DFT results

C8H28F6N2O4V2 in P-1 by optB88-vdW → maximum local spin moment 0.991 μ_B